DFT results

At the rSCAN level, BaPbCl4 (101) (P4/mmm) (8.2 Å film) (remark: doubtful: it includes the strain energy of another functional's geometry) shows an E_surf of 0.19 J/m².
At the LDA level, a tellurium-on-bismuth substitution (Te_Bi) in Y4Sb3Bi (Pm-3m) (1 in 4) (remark: doubtful: it includes the strain energy of another functional's geometry) shows a substitution energy E_sub of -1.29 eV.
According to r2SCAN, a bismuth-on-tellurium substitution (Bi_Te) in Ba6S5Te (C2/m) (1 in 4) has a calculated largest energy gap near the Fermi level of 1.045 eV and a calculated E_gap (HOMO-LUMO) of 0.486 eV.
At the PBEsol+DMFT level, Co2Ni3 (110) (I4/mmm) (5.2 Å film) shows a calculated energy gap of 0.00 eV.
According to PBEsol, SnSi4CGe4 (I-4m2) has a N(E) within ~0.4 eV of EF of 0.183 states/eV per atom.
According to SCAN+rVV10, CdHg2STe2 (100) (Imm2) (6.7 Å film) (remark: doubtful: it includes the strain energy of another functional's geometry) has an E_surf of 0.32 J/m².
At the PBEsol level, Hg4ZnSe4Te (100) (Imm2) (8.6 Å film) shows an E_surf of 0.20 J/m².
According to HSE06, a titanium-on-vanadium substitution (Ti_V) in VRuPtNi (Pmmm) (1 in 8) has a substitution energy E_sub of -1.32 eV.